DFT results

crystal; symmetry; system; functional; remark; result
rhombohedral perovskite AlLaO3; -; Ti atom occupying an Al lattice site (Ti_Al), lowest-energy structure taken separately for each charge; HSE06; "rough, as the host's stress is far from linear; the supercell may bias an open shell's anisotropy; not checked against measurements"; "thermodynamic transition level ε(+1/0) relative to the valence band maximum at a hydrostatic volumetric strain of -1.5% 4.128 eV; thermodynamic transition level ε(+1/0) relative to the valence band maximum at a hydrostatic volumetric strain of +1.5% 4.000 eV; Fermi level above EV at which the stable charge state changes between +1 and 0, with +2% biaxial strain in the (001) plane 3.733 eV; Fermi level above EV at which the stable charge state changes between +1 and 0, for the lowest-energy defect orientation at -1% strain under uniaxial stress along [100] 3.989 eV; Fermi level above EV at which the stable charge state changes between +1 and 0, for the lowest-energy defect orientation at +1% strain under uniaxial stress along [100] 4.008 eV"
β-Si3N4; -; Ge atom occupying a Si lattice site paired with a C atom occupying a Si lattice site (Ge_Si–C_Si), lowest-energy structure taken separately for each charge; HSE06; "the supercell may bias an open shell's anisotropy; its two charges lie on unlike sites or axes; a charge isn't stable at this strain; not checked against measurements"; "thermodynamic transition level ε(0/-1) relative to the valence band maximum at a hydrostatic volumetric strain of -1.5% 4.333 eV; Fermi level above EV at which the stable charge state changes between 0 and -1, with +2% biaxial strain in the (001) plane 4.074 eV"
zinc-blende BN; -; vacant N site paired with a Si atom occupying a B lattice site (Va_N–Si_B), lowest-energy structure taken separately for each charge; HSE06; not checked against measurements; "thermodynamic transition level ε(+1/0) relative to the valence band maximum at a hydrostatic volumetric strain of -1.5% 2.831 eV; thermodynamic transition level ε(+1/0) relative to the valence band maximum at a hydrostatic volumetric strain of +1.5% 2.875 eV; charge transition level ε(+1/0) relative to the VBM at -2% biaxial strain in the (001) plane, most favorable defect orientation 2.860 eV; charge transition level ε(+1/0) relative to the VBM at +2% biaxial strain in the (001) plane, most favorable defect orientation 2.835 eV; Fermi level above EV at which the stable charge state changes between +1 and 0, for the lowest-energy defect orientation at -1% strain under uniaxial stress along [110] 2.777 eV; Fermi level above EV at which the stable charge state changes between +1 and 0, for the lowest-energy defect orientation at +1% strain under uniaxial stress along [110] 2.820 eV"
HfSiO4; I41/amd; H interstitial paired with a Si-on-Hf antisite (H_i–Si_Hf), lowest-energy structure taken separately for each charge; HSE06; not checked against measurements; "thermodynamic transition level ε(+1/-1) relative to the valence band maximum at a hydrostatic volumetric strain of -1.5% 4.091 eV; thermodynamic transition level ε(+1/-1) relative to the valence band maximum at a hydrostatic volumetric strain of +1.5% 3.783 eV; Fermi level above EV at which the stable charge state changes between +1 and -1, with -2% biaxial strain in the (001) plane 4.412 eV; Fermi level above EV at which the stable charge state changes between +1 and -1, with +2% biaxial strain in the (001) plane 3.448 eV; Fermi level above EV at which the stable charge state changes between +1 and -1, for the lowest-energy defect orientation at -1% strain under uniaxial stress along [100] 4.071 eV; Fermi level above EV at which the stable charge state changes between +1 and -1, for the lowest-energy defect orientation at +1% strain under uniaxial stress along [100] 3.854 eV"
beta-Ga2O3; -; interstitial O paired with an In atom occupying a Ga lattice site (O_i–In_Ga), lowest-energy structure taken separately for each charge; HSE06; "the pair may not be bound; not checked against measurements"; "thermodynamic transition level ε(0/-2) relative to the valence band maximum at a hydrostatic volumetric strain of -1.5% 3.065 eV; thermodynamic transition level ε(0/-2) relative to the valence band maximum at a hydrostatic volumetric strain of +1.5% 3.077 eV; Fermi level above EV at which the stable charge state changes between 0 and -2, with +2% biaxial strain in the (001) plane 2.993 eV; thermodynamic transition level ε(0/-2) relative to the valence band maximum, uniaxial stress along [100] giving -1% strain 3.031 eV; thermodynamic transition level ε(0/-2) relative to the valence band maximum, uniaxial stress along [100] giving +1% strain 3.111 eV"
Ge-I; -; P-vacancy complex (Va_Ge–P_Ge), lowest-energy structure taken separately for each charge; HSE06; the spin is unsure; "thermodynamic transition level ε(-1/-2) relative to the valence band maximum at a hydrostatic volumetric strain of -1.5% 0.442 eV; thermodynamic transition level ε(-1/-2) relative to the valence band maximum at a hydrostatic volumetric strain of +1.5% 0.451 eV; charge transition level ε(-1/-2) relative to the VBM at -2% biaxial strain in the (001) plane, most favorable defect orientation 0.271 eV; charge transition level ε(-1/-2) relative to the VBM at +2% biaxial strain in the (001) plane, most favorable defect orientation 0.231 eV; Fermi level above EV at which the stable charge state changes between -1 and -2, for the lowest-energy defect orientation at -1% strain under uniaxial stress along [110] 0.335 eV; Fermi level above EV at which the stable charge state changes between -1 and -2, for the lowest-energy defect orientation at +1% strain under uniaxial stress along [110] 0.405 eV"
bixbyite In2O3; Ia-3; Zr atom occupying an In lattice site paired with a Zn atom occupying an In lattice site (Zr_In–Zn_In), lowest-energy structure taken separately for each charge; HSE06; "the supercell may bias an open shell's anisotropy; its two charges lie on unlike sites or axes; not checked against measurements"; "thermodynamic transition level ε(+1/0) relative to the valence band maximum at a hydrostatic volumetric strain of -1.5% 0.481 eV; thermodynamic transition level ε(+1/0) relative to the valence band maximum at a hydrostatic volumetric strain of +1.5% 0.529 eV; charge transition level ε(+1/0) relative to the VBM at -2% biaxial strain in the (001) plane, most favorable defect orientation 0.511 eV; charge transition level ε(+1/0) relative to the VBM at +2% biaxial strain in the (001) plane, most favorable defect orientation 0.535 eV; Fermi level above EV at which the stable charge state changes between +1 and 0, for the lowest-energy defect orientation at -1% strain under uniaxial stress along [110] 0.506 eV; Fermi level above EV at which the stable charge state changes between +1 and 0, for the lowest-energy defect orientation at +1% strain under uniaxial stress along [110] 0.514 eV"
wurtzite AlN; -; vanadium atom occupying an Al lattice site, lowest-energy structure taken separately for each charge; HSE06; not checked against measurements; "thermodynamic transition level ε(+1/0) relative to the valence band maximum at a hydrostatic volumetric strain of -1.5% 2.343 eV; thermodynamic transition level ε(+1/0) relative to the valence band maximum at a hydrostatic volumetric strain of +1.5% 2.259 eV; Fermi level above EV at which the stable charge state changes between +1 and 0, with -2% biaxial strain in the (001) plane 2.568 eV; Fermi level above EV at which the stable charge state changes between +1 and 0, with +2% biaxial strain in the (001) plane 2.027 eV; thermodynamic transition level ε(+1/0) relative to the valence band maximum, uniaxial stress along [100] giving -1% strain 2.360 eV; thermodynamic transition level ε(+1/0) relative to the valence band maximum, uniaxial stress along [100] giving +1% strain 2.243 eV"
monoclinic ZrO2; -; H interstitial paired with a Nb atom occupying a Zr lattice site (H_i–Nb_Zr), lowest-energy structure taken separately for each charge; HSE06; "the supercell may bias an open shell's anisotropy; not checked against measurements"; "thermodynamic transition level ε(+1/0) relative to the valence band maximum at a hydrostatic volumetric strain of -1.5% 3.643 eV; thermodynamic transition level ε(+1/0) relative to the valence band maximum at a hydrostatic volumetric strain of +1.5% 3.689 eV; Fermi level above EV at which the stable charge state changes between +1 and 0, with -2% biaxial strain in the (001) plane 3.762 eV; Fermi level above EV at which the stable charge state changes between +1 and 0, with +2% biaxial strain in the (001) plane 3.628 eV; thermodynamic transition level ε(+1/0) relative to the valence band maximum, uniaxial stress along [100] giving -1% strain 3.669 eV; thermodynamic transition level ε(+1/0) relative to the valence band maximum, uniaxial stress along [100] giving +1% strain 3.640 eV"
cubic Y2O3; Ia-3; Ti atom occupying an Y lattice site (Ti_Y), lowest-energy structure taken separately for each charge; HSE06; "the supercell may bias an open shell's anisotropy; not checked against measurements"; "thermodynamic transition level ε(+1/0) relative to the valence band maximum at a hydrostatic volumetric strain of -1.5% 3.742 eV; thermodynamic transition level ε(+1/0) relative to the valence band maximum at a hydrostatic volumetric strain of +1.5% 3.612 eV; charge transition level ε(+1/0) relative to the VBM at -2% biaxial strain in the (001) plane, most favorable defect orientation 3.722 eV; charge transition level ε(+1/0) relative to the VBM at +2% biaxial strain in the (001) plane, most favorable defect orientation 3.517 eV; Fermi level above EV at which the stable charge state changes between +1 and 0, for the lowest-energy defect orientation at -1% strain under uniaxial stress along [110] 3.697 eV; Fermi level above EV at which the stable charge state changes between +1 and 0, for the lowest-energy defect orientation at +1% strain under uniaxial stress along [110] 3.659 eV"
monoclinic HfO2; P21/c; Sn atom occupying a Hf lattice site paired with a N atom occupying an O lattice site (Sn_Hf–N_O), lowest-energy structure taken separately for each charge; HSE06; "its two charges lie on unlike sites or axes; not checked against measurements"; "thermodynamic transition level ε(+1/-1) relative to the valence band maximum at a hydrostatic volumetric strain of -1.5% 1.750 eV; thermodynamic transition level ε(+1/-1) relative to the valence band maximum at a hydrostatic volumetric strain of +1.5% 1.730 eV; Fermi level above EV at which the stable charge state changes between +1 and -1, with -2% biaxial strain in the (001) plane 1.820 eV; thermodynamic transition level ε(+1/-1) relative to the valence band maximum, uniaxial stress along [100] giving -1% strain 1.770 eV; thermodynamic transition level ε(+1/-1) relative to the valence band maximum, uniaxial stress along [100] giving +1% strain 1.700 eV"
alpha-quartz SiO2; P3221; Ge on Si's site next to N on O's site, in its lowest form at each charge; HSE06; "the supercell may bias an open shell's anisotropy; not checked against measurements"; "thermodynamic transition level ε(0/-1) relative to the valence band maximum at a hydrostatic volumetric strain of -1.5% 3.604 eV; thermodynamic transition level ε(0/-1) relative to the valence band maximum at a hydrostatic volumetric strain of +1.5% 3.587 eV; Fermi level above EV at which the stable charge state changes between 0 and -1, with -2% biaxial strain in the (001) plane 3.619 eV; Fermi level above EV at which the stable charge state changes between 0 and -1, with +2% biaxial strain in the (001) plane 3.561 eV; Fermi level above EV at which the stable charge state changes between 0 and -1, for the lowest-energy defect orientation at -1% strain under uniaxial stress along [100] 3.604 eV; Fermi level above EV at which the stable charge state changes between 0 and -1, for the lowest-energy defect orientation at +1% strain under uniaxial stress along [100] 3.582 eV"
CaF2; Fm-3m; fluorine divacancy (Va_F–Va_F), lowest-energy structure taken separately for each charge; HSE06; "the supercell may bias an open shell's anisotropy; a doubtful electronic state; not checked against measurements"; "thermodynamic transition level ε(+1/0) relative to the valence band maximum at a hydrostatic volumetric strain of -1.5% 7.424 eV; thermodynamic transition level ε(+1/0) relative to the valence band maximum at a hydrostatic volumetric strain of +1.5% 7.405 eV; charge transition level ε(+1/0) relative to the VBM at -2% biaxial strain in the (001) plane, most favorable defect orientation 7.356 eV; charge transition level ε(+1/0) relative to the VBM at +2% biaxial strain in the (001) plane, most favorable defect orientation 7.247 eV; Fermi level above EV at which the stable charge state changes between +1 and 0, for the lowest-energy defect orientation at -1% strain under uniaxial stress along [110] 7.411 eV; Fermi level above EV at which the stable charge state changes between +1 and 0, for the lowest-energy defect orientation at +1% strain under uniaxial stress along [110] 7.389 eV"
corundum (Al2O3); -; H interstitial paired with a Ca atom occupying an Al lattice site (H_i–Ca_Al), lowest-energy structure taken separately for each charge; HSE06; "the supercell may bias an open shell's anisotropy; not checked against measurements"; "thermodynamic transition level ε(+2/+1) relative to the valence band maximum at a hydrostatic volumetric strain of -1.5% 0.226 eV; thermodynamic transition level ε(+2/+1) relative to the valence band maximum at a hydrostatic volumetric strain of +1.5% 0.346 eV; Fermi level above EV at which the stable charge state changes between +2 and +1, with -2% biaxial strain in the (001) plane 0.275 eV; Fermi level above EV at which the stable charge state changes between +2 and +1, with +2% biaxial strain in the (001) plane 0.132 eV; Fermi level above EV at which the stable charge state changes between +2 and +1, for the lowest-energy defect orientation at -1% strain under uniaxial stress along [100] 0.298 eV; Fermi level above EV at which the stable charge state changes between +2 and +1, for the lowest-energy defect orientation at +1% strain under uniaxial stress along [100] 0.257 eV"
zinc-blende CdTe; -; W atom occupying a Cd lattice site (W_Cd), lowest-energy structure taken separately for each charge; HSE06; not checked against measurements; "thermodynamic transition level ε(+1/0) relative to the valence band maximum at a hydrostatic volumetric strain of -1.5% 1.224 eV; thermodynamic transition level ε(+1/0) relative to the valence band maximum at a hydrostatic volumetric strain of +1.5% 1.252 eV; charge transition level ε(+1/0) relative to the VBM at -2% biaxial strain in the (001) plane, most favorable defect orientation 1.183 eV; charge transition level ε(+1/0) relative to the VBM at +2% biaxial strain in the (001) plane, most favorable defect orientation 1.108 eV; Fermi level above EV at which the stable charge state changes between +1 and 0, for the lowest-energy defect orientation at -1% strain under uniaxial stress along [110] 1.194 eV; Fermi level above EV at which the stable charge state changes between +1 and 0, for the lowest-energy defect orientation at +1% strain under uniaxial stress along [110] 1.225 eV"
ZrSiO4; I41/amd; Al on Si's site next to a vacancy of O, in its lowest form at each charge; HSE06; "the supercell may bias an open shell's anisotropy; not checked against measurements"; "thermodynamic transition level ε(+2/+1) relative to the valence band maximum at a hydrostatic volumetric strain of -1.5% 0.551 eV; thermodynamic transition level ε(+2/+1) relative to the valence band maximum at a hydrostatic volumetric strain of +1.5% 0.646 eV; Fermi level above EV at which the stable charge state changes between +2 and +1, with -2% biaxial strain in the (001) plane 0.516 eV; Fermi level above EV at which the stable charge state changes between +2 and +1, for the lowest-energy defect orientation at -1% strain under uniaxial stress along [100] 0.526 eV; Fermi level above EV at which the stable charge state changes between +2 and +1, for the lowest-energy defect orientation at +1% strain under uniaxial stress along [100] 0.570 eV"